Computed values

Sr4Hf3TiO11 (Pm, #6) by hybrid DFT (HSE06) (remark: doubtful: it includes the strain energy of another functional's geometry) => energy of mixing ΔE_mix (reference states: Sr4Ti4O11 and Sr4Hf4O11, both in space group Pmm2) 4.315 meV atom⁻¹
RuRh3(111) surface (Pm-3m, #221), 8.7 Å thin film by mBEEF => workfunction 5.1 eV